Computed values

## Fm-3m Mg2Sn(111) on P63/mmc LaSeF(0001)
r2SCAN+rVV10 results
work of separation per unit area: 0.67 J/m^2
closest atomic contact across the interface: 1.93 Å
interfacial dipole shift: 0.49 eV

## antifluorite beryllium carbide (111) on top of cubic cadmium telluride (111)B
r2SCAN+rVV10 results
work of separation per unit area: 0.56 J/m^2
closest atomic contact across the interface: 2.32 Å
interfacial dipole shift: -0.59 eV